First-principles data

r2SCAN predicts that LaOs2P2 (P4/nmm) has a density of 11.41 g/cm³, a cohesive energy of 6.19 eV/atom and a states at Fermi level of 0.52 per eV per atom. r2SCAN+rVV10 gives CsRbI2 (R-3m) a density of 3.74 g/cm³, an energy above competing phases of 22 meV/atom and a cohesive energy of 2.86 eV/atom. r2SCAN with spin-orbit coupling in second variation predicts that AuCrTe2 (R-3m) has an orbital moment of the most magnetic atom in r2SCAN of 0.046 μB. r2SCAN+rVV10 predicts that At6K2Se (P4/mnc) has a volume of 41.4 Å³ per atom.